With r2SCAN+rVV10, we obtain for C3H9ClN4O7 (P-1) an electron band mass of 10.00 m_0.

With r²SCAN, we obtain for K3YbB2O6 (Pnnm) an electron band mass of 24.00 m_0.

Calculations on AgF3 (Im-3) with r²SCAN yield an electron band mass of 0.93 m_0.

Calculations on Na4CsBr5 (C2/m) with r2SCAN+rVV10 yield an electron band mass of 0.37 m_0.